Crystal & System & Functional & Remark & Result \\
\hline
SiO2 on Si(111) & Si dangling bond (backed by three Si, a centre of the Pb family) (charge 0; spin moment 1 μB; 0.9 Å into the Si from the interface; nearest its centre are Si at 0.0 Å, Si at 2.3 Å and Si at 2.3 Å) in a stack & PBEsol on HSE06 geometries & atoms' shifts narrowly missed their lab check; one small model of the interface & defect-induced O 1s core-level binding-energy shift without final-state effects, for an individual atom 3.9 Å from the defect centre -0.02 eV; defect-induced Si 2p core-level binding-energy shift without final-state effects, for an individual atom 4.1 Å from the defect centre -0.02 eV \\
a-HfO$_{2}$/a-SiO$_{2}$ stack & O vacancy with added F (charge +1; 0.1 Å into the amorphous HfO2 from the interface; nearest its centre are F at 0.0 Å, Si at 1.6 Å and Hf at 2.3 Å) in a stack & PBEsol on HSE06 geometries & atoms' shifts narrowly missed their lab check; one small model of the interface & defect-induced O 1s XPS binding energy shift in the initial-state approximation for the one atom of the lower-valued of 2 types located 3.5 Å from the center of the defect 0.16 eV; initial-state contribution to the defect-induced O 1s binding-energy shift ΔE$_{B}$ of an individual atom 3.5 Å from the defect center (algebraically higher of 2 distinct shifts at that distance) 0.38 eV; defect-induced Hf 4f core-level binding-energy shift without final-state effects, for an individual atom 3.5 Å from the defect centre 0.07 eV; defect-induced O 1s core-level binding-energy shift without final-state effects, for an individual atom 3.6 Å from the defect centre 0.19 eV \\